{"compound": "CsNpVO6", "space_group": "Imma, no. 74", "method": "r2SCAN", "ΔHf [eV atom⁻¹]": -2.7}
{"compound": "Ag3AuSn6", "space_group": "P21/c, no. 14", "method": "r2SCAN", "ΔHf [eV atom⁻¹]": 0.1}
{"compound": "HfFe4B2", "space_group": "P42/mnm, no. 136", "method": "r2SCAN", "ΔHf [eV atom⁻¹]": -0.3}
{"compound": "GaSbTe2", "space_group": "R-3m, no. 166", "method": "r²SCAN+rVV10", "ΔHf [eV atom⁻¹]": -0.1}
{"compound": "Nb2Mo2C3", "space_group": "C2/m, no. 12", "method": "r2SCAN", "ΔHf [eV atom⁻¹]": -0.4}
{"compound": "SrPtBr4", "space_group": "I-4m2, no. 119", "method": "r²SCAN+rVV10", "ΔHf [eV atom⁻¹]": -1.3}
{"compound": "Nb2IrGa3", "space_group": "P63/mmc, no. 194", "method": "r2SCAN", "ΔHf [eV atom⁻¹]": -0.5}
{"compound": "ScMg2In", "space_group": "Cmcm, no. 63", "method": "r2SCAN", "ΔHf [eV atom⁻¹]": -0.3}
{"compound": "C10H8Cl2Fe", "space_group": "C2/c, no. 15", "method": "r²SCAN+rVV10", "ΔHf [eV atom⁻¹]": 0.0}
{"compound": "C3H5CuIN3S", "space_group": "P21/c, no. 14", "method": "r²SCAN+rVV10", "ΔHf [eV atom⁻¹]": -0.1}
{"compound": "Mg2AgAu5", "space_group": "Pbam, no. 55", "method": "r2SCAN", "ΔHf [eV atom⁻¹]": -0.4}
{"compound": "K2NaZnH5", "space_group": "I4/mcm, no. 140", "method": "r2SCAN", "ΔHf [eV atom⁻¹]": -0.3}
{"compound": "KTl2VF6", "space_group": "P21/c, no. 14", "method": "r²SCAN+U", "ΔHf [eV atom⁻¹]": -2.7}
{"compound": "BaMg2AuGe", "space_group": "I4mm, no. 107", "method": "r2SCAN", "ΔHf [eV atom⁻¹]": -0.6}
{"compound": "V5Ru6Pt", "space_group": "Immm, no. 71", "method": "r2SCAN", "ΔHf [eV atom⁻¹]": -0.3}
{"compound": "TlHg5Br11", "space_group": "C2/m, no. 12", "method": "r²SCAN+rVV10", "ΔHf [eV atom⁻¹]": -0.6}
{"compound": "C13H8Cu2N2O5", "space_group": "C2/c", "method": "r²SCAN+rVV10", "ΔHf [eV atom⁻¹]": -0.3}
{"compound": "K3CmSb2O6", "space_group": "P-3m1", "method": "r2SCAN", "ΔHf [eV atom⁻¹]": -2.1}
{"compound": "HfTa2Mo3", "space_group": "P4/mmm, no. 123", "method": "r2SCAN", "ΔHf [eV atom⁻¹]": -0.1}
{"compound": "BaIr2F12", "space_group": "P-1, no. 2", "method": "r²SCAN+rVV10", "ΔHf [eV atom⁻¹]": -2.2}
{"compound": "Zr3Ga2", "space_group": "P4/mbm, no. 127", "method": "r2SCAN", "ΔHf [eV atom⁻¹]": -0.6}
{"compound": "NaBiCd2Cl8", "space_group": "P2/m", "method": "r²SCAN+rVV10", "ΔHf [eV atom⁻¹]": -1.5}
{"compound": "CsBeAs", "space_group": "C2/m, no. 12", "method": "r²SCAN+rVV10", "ΔHf [eV atom⁻¹]": -0.6}
{"compound": "RhPdSi2", "space_group": "Pmc21, no. 26", "method": "r2SCAN", "ΔHf [eV atom⁻¹]": -0.7}